DFT results

Hf2ZnN in R-3m, No. 166 by DFT (r2SCAN) -> Hf 5d partial density of states at the Fermi level per eV per Hf atom 0.48, Zn 3d partial density of states at the Fermi level per eV per Zn atom 0.013, N 2p partial density of states at the Fermi level per eV per N atom 0.091
K2BaO2 in P-3m1, No. 164 by r²SCAN+rVV10 -> m* of holes parallel to the (001) plane 4.7 m₀, hole effective mass along the c axis 9.7 m₀
FeB-type titanium monosilicide by DFT (r2SCAN) -> ε1 at 633 nm 1.7, imaginary dielectric function ε2(633 nm) 19
Au14GaSb in Amm2, No. 38 by DFT (r2SCAN) -> ΔEf 0.03 eV per atom
Gd2O2BrCl in P4mm by r²SCAN+rVV10 -> hole effective density of states (Nv) at 300 K 1.4e+20 cm⁻³, energy separation to the next valence band of the same spin 0.00 eV, energy spacing ΔE between the α- and β-spin valence-band tops 0.01 eV
Sr2CaSnN in P4/mmm, No. 123 by r²SCAN+rVV10 -> reflectance trough wavelength 560 nm, dip reflectance 20 %
LaCuGeF in P4/nmm, No. 129 by DFT (r2SCAN) -> electric field gradient Vzz at F 0.72 ×10²¹ V/m², (Vxx − Vyy)/Vzz at the F site 0.00
ZrAu6In in Pmm2, No. 25 by DFT (r2SCAN) -> interband part of Im ε(ω) at a photon energy of 3 eV 15, interband part of Im ε(ω) at a photon energy of 5 eV 6.8